Computed values

bare NiAl(110), O atom (bonded to C; one of 4 alike) of intact adsorbed Cr(CO)6, coverage 1.08 per nm² by PBEsol ΔSCF on r2SCAN+rVV10 geometries (remark: its lab check passed, but had no case like this; at best metastable, as a reacted form is lower; a charge-transfer final state, so the main line may lie higher) => core-level O 1s binding energy (from the Fermi level, calibrated to one measured line) 533.08 eV